DFT-HSE06 predicts that a complex of a carbon-on-oxygen substitution and a phosphorus-on-silicon substitution in alpha-quartz SiO$_{2}$ (charge +1, spin 1, about C1 symmetry, nucleus: O with 1 P at 1.53 Å and 1 Si at 1.68 Å, 2.66 Å from the atom with the most spin) has an isotropic ¹⁷O hyperfine coupling a of -9.18 MHz, an axial ¹⁷O hyperfine coupling b (A∥ = a + 2b) of -4.08 MHz, a quadrupole coupling eQVzz/h of ¹⁷O of -7.19 MHz, a field-gradient asymmetry η of 0.16, a net spin on the atom (in its Voronoi cell) of 0.053 electrons and a net s spin on the atom (in its PAW sphere) of 0.002 electrons.

r²SCAN on HSE06 geometries gives a titanium-on-hafnium substitution in baddeleyite-type HfO$_{2}$ (charge -1, spin 1/2, about C1 symmetry, nucleus: O with 1 Ti at 2.03 Å and 2 Hf at 2.03 to 2.09 Å, 2.03 Å from the atom with the most spin) (remark: in a test radical the isotropic part was over 25% off the all-electron value) an isotropic ¹⁷O hyperfine coupling a of 2.50 MHz and an axial ¹⁷O hyperfine coupling b (A∥ = a + 2b) of -1.87 MHz.